DFT results

Within PBEsol, Ge diffusion along the Σ11 (113)[1-10] symmetric tilt grain boundary in fcc Cu (remark: the same calculation in r2SCAN missed its lab check) is found to have an activation energy Q for diffusion parallel to [1$\bar{1}$0], incl. any defect formation of 1.33 eV, an activation energy Q for diffusion parallel to [33$\bar{2}$], incl. any defect formation of 1.80 eV, a change in diffusion activation energy from bulk to boundary (direction of lowest activation energy) of -0.55 eV and a difference between grain-boundary and bulk activation energies plus segregation energy (lowest-barrier direction) of -0.70 eV.
Within RPBE, Pd diffusion in bulk hcp Ru (remark: the same calculation in r2SCAN missed its lab check) is found to have an E$_a$ (diffusion, incl. any defect formation) of 4.62 eV.
Within RPBE, C diffusion along the Σ7 (321)[-111] symmetric tilt grain boundary in fcc Ir (remark: the same calculation in r2SCAN missed its lab check) is found to have an activation energy Q for diffusion parallel to [$\bar{1}$11], incl. any defect formation of 0.65 eV, an activation energy Q for diffusion parallel to [1$\bar{4}$5], incl. any defect formation of 1.05 eV, a change in diffusion activation energy from bulk to boundary (direction of lowest activation energy) of -0.84 eV and a difference between grain-boundary and bulk activation energies plus segregation energy (lowest-barrier direction) of -2.11 eV.
Within RPBE, diffusive transport of nitrogen along the Σ5[001](210) symmetric tilt GB in molybdenum (bcc) (remark: the same calculation in r2SCAN missed its lab check; may depend on the cell's width) is found to have an activation energy Q for diffusion parallel to [001], incl. any defect formation of 0.84 eV, a change in diffusion activation energy from bulk to boundary (direction of lowest activation energy) of 0.15 eV and a difference between grain-boundary and bulk activation energies plus segregation energy (lowest-barrier direction) of -1.91 eV.
Within r2SCAN, aluminum diffusing through bulk rhodium (remark: this method missed its lab check) is found to have an E$_a$ (diffusion, incl. any defect formation) of 3.47 eV.